DFT results

Calculations on the gas-phase reaction CoF2 + SiH4 → CoHF + SiH3F with transition-state theory on PBE0-D3(BJ) (remark: not checked against measurements; oxidative addition wasn't searched) yield a log10 of the rate per molecule in s⁻¹ under 100 Pa of the co-reactant (200 °C) of 2.1, a log10 of the rate per molecule in s⁻¹ under 100 Pa of the co-reactant (300 °C) of 2.4 and a log10 of the rate per molecule in s⁻¹ under 100 Pa of the co-reactant (400 °C) of 2.7.
Calculations on splitting of chemisorbed SiClCH3 into adsorbed SiCH3 and a chlorine adatom on Si-terminated MoSi2(112) with the tetragonal structure with harmonic transition-state theory on rev-vdW-DF2 (remark: this method missed its lab check on barriers; the surface itself rearranges) yield a log10 of the backward rate constant in s⁻¹ (300 °C, per site at unit coverages) of 6.9.
With transition-state theory on HSE06-D3(BJ)//r2SCAN+rVV10, we obtain for tricarbonyl(trimethylenemethane)ruthenium adsorbed on a full inhibitor layer of acetylacetone (enol) (bound by Hacac + OH* → C5H7O2* + H2O; 3.3 per nm²), less one molecule per cell, on non-crystalline HfO2 with 6.7 surface OH groups per square nanometer (1.19 nm² surface unit cell, gas-phase pressure of 10 Pa) (remark: not checked against measurements; one patch of a glass that a learned potential made; with estimated vibrations) a log10 of the equilibrium fractional coverage by the intact molecule, ignoring reactions (250 °C) of -9.1.
Calculations on substitutional Te paired with O at an interstitial site in Si (charge 0, Cs symmetry, local vibrational mode: the 2nd highest of 2, mostly of atoms other than the defect's O) with r²SCAN yield a share of the mode's kinetic energy (on a Si 1.63 Å from the defect's O) of 0.47, a share of the mode's kinetic energy (on a Si 1.60 Å from the defect's O) of 0.44 and a share of the mode's kinetic energy (on the defect's O) of 0.06.
With HSE06 on r2SCAN geometries, we obtain for an O atom (neighbours Ga at 1.90 Å (which has 3 O), Ga at 1.91 Å (5 O), Zn at 2.09 Å (5 O), In at 2.28 Å (6 O); 2.95 Å from the defect) at an O vacancy (charge +1; the missing O was bonded to 2 Ga and 1 Zn; nearest metals Ga at 1.7 Å, Zn at 2.0 Å, Ga at 2.6 Å, Zn at 3.4 Å and Ga at 3.5 Å) in a-In–Ga–Zn–O with cation ratio In:Ga:Zn = 1:2:1 (remark: not checked against measurements; a learned potential made the glass; this form is never the stable one in HSE06) an isotropic ¹⁷O hyperfine coupling of -39.0 MHz, a principal ¹⁷O hyperfine value (smallest in size) of -31.4 MHz, a principal ¹⁷O hyperfine value (middle in size) of -31.5 MHz and a principal ¹⁷O hyperfine value (largest in size) of -54.3 MHz.
With r2SCAN with HSE06 band edges, we obtain for Au incorporated on the Si sublattice in 4H-SiC (site 2b, first shell 4 × C at 1.89 Å on average, in the dopant's best-case growth limit, with Au at 0 eV and Si at -0.59 eV versus their elemental reference phases) (remark: an unsure finite-size correction; not checked against measurements) a formation energy with Fermi level at valence band top (charge -3) of 12.87 eV.
With PBEsol on r2SCAN geometries, we obtain for In_Ru at the unstable stacking fault along the 1/3[-12-10] slip path on (10-10) in Ru [P63/mmc] (remark: not checked against measurements) a segregation energy (on the site nearest the fault plane, negative if bound) of -0.755 eV.
Calculations on the gas-phase dissociative ionization e⁻ + WCl5(OEt) → WCl4(OEt)⁺ + Cl + 2 e⁻ with r2SCAN-D4//ωB97X-D3(BJ) (remark: not checked against measurements) yield a thermochemical threshold energy at 0 K of 10.28 eV.
With r2SCAN with semicore states, we obtain for an In atom (bonded to 6 O at 2.12 to 2.55 Å) in indium gallium oxide (amorphous, 1 In per 1 Ga) (quenched, defect-free, sample ID 1) (remark: such values missed their lab check, which had only other elements; a learned potential made the glass) a quadrupole coupling C_Q of ¹¹⁵In of -225 MHz.
With rev-vdW-DF2, we obtain for SiH3 adsorbed on PtSi(011) with Si termination (axes b < a < c) (lateral cell area: 1.58 nm²) a work function (0.6 per nm²) of 4.97 eV, a mean Bader charge per adsorbate (0.6 per nm²) of 0.17 e, a work function (2.5 per nm²) of 4.81 eV, a mean Bader charge per adsorbate (2.5 per nm²) of 0.14 e, a work function (3.8 per nm²) of 4.75 eV and a mean Bader charge per adsorbate (3.8 per nm²) of 0.12 e.
With r²SCAN, we obtain for a Zn atom (bonded to 4 O; 3.80 Å from the defect) at interstitial H (charge -1; as a hydroxyl; nearest metals In at 2.5 Å, In at 2.5 Å, In at 2.6 Å, Zn at 2.9 Å and Ga at 3.1 Å) in amorphous-phase InGaZnO4 (remark: such values missed their lab check; a learned potential made the glass; metals trap two of the electrons, and in HSE06 such forms are almost never as stable as charge +1; includes a lasting rearrangement of the glass; the sign means little, as η is near 1) a quadrupole coupling C_Q of ⁶⁷Zn of -26.1 MHz and a field-gradient asymmetry η of 0.93.
With scalar-relativistic LDA, we obtain for a free pair of neutral lithium and scandium atoms (lowest-energy electronic solution found, vs. two non-interacting atoms) (remark: not checked against measurements) an interaction energy (0.7 Å apart) of 73.56 eV, an interaction energy (0.8 Å apart) of 48.00 eV, an interaction energy (0.9 Å apart) of 30.91 eV, an interaction energy (1 Å apart) of 19.65 eV, an interaction energy (1.1 Å apart) of 12.42 eV and an interaction energy (1.2 Å apart) of 7.877 eV.
With HSE06 ΔSCF on r2SCAN geometries, we obtain for an In atom (with a share of the trapped electrons; neighbours O at 2.21, 2.26, 2.31 and 2.65 Å; nearest metal Zn at 2.97 Å; 2.1 Å from the defect) at an O vacancy holding one H (charge -1; as H on metal; the missing O was bonded to 1 In, 1 Ga and 1 Zn; nearest metals Ga at 2.0 Å, In at 2.1 Å, Zn at 2.4 Å, In at 3.2 Å and Zn at 3.5 Å) in a-In–Ga–Zn–O with cation ratio In:Ga:Zn = 1:1:4 (remark: not checked against measurements; a learned potential made the glass; it may ionize in a larger cell; metals trap two of the electrons, and in HSE06 such forms are almost never as stable as charge +1; without the cell's charged background, about 0.2 eV higher per unit of positive charge) a core-level In 3d binding-energy shift (relative to its element's mean in the defect-free film) of -1.16 eV.
Calculations on Ru incorporated on the Be sublattice in wurtzite BeO (μi = μi(pure element) for every species) with rev-vdW-DF2 with HSE06 band edges (remark: not converged with the cell's size; not checked against measurements) yield a formation energy with Fermi level in mid gap of 9.97 eV and a most stable charge with Fermi level in mid gap of 0.00 e.
With r²SCAN, we obtain for an O atom (bonded to 2 In and 1 Ga; 3.15 Å from the defect) at an O vacancy holding two H (charge +2; as one H on metal and a hydroxyl; the missing O was bonded to 3 In and 1 Zn; nearest metals In at 2.1 Å, In at 2.1 Å, In at 2.6 Å, Zn at 2.7 Å and In at 3.6 Å) in a-In–Ga–Zn–O with cation ratio In:Ga:Zn = 5:1:3 (remark: such values missed their lab check; a learned potential made the glass; includes a lasting rearrangement of the glass) a quadrupole coupling C_Q of ¹⁷O of 5.12 MHz and a field-gradient asymmetry η of 0.61.
Calculations on the reaction O-[C4H12NSi]* + MoCl5 → O-MoCl4* + [C4H12NSi]Cl at a full inhibitor layer of bis(dimethylamino)dimethylsilane (bound by SiMe2(NMe2)2 + H* → SiC4H12N* + C2H7N; 2.1 per nm²), less one molecule per cell, on non-crystalline SiO2 with 4.1 surface OH groups per square nanometer (slab cell with a surface area of 1.45 nm²) with HSE06-D3(BJ)//r2SCAN+rVV10 (remark: not checked against measurements; one patch of a glass that a learned potential made; the reference layer relaxed to a lower form; the slab has a lower form) yield a transition-state energy (relative to the separated reactants) of 1.58 eV, an activation barrier (from the adsorbed state) of 2.41 eV and a reaction energy (from the separated reactants to the adsorbed products) of -0.42 eV.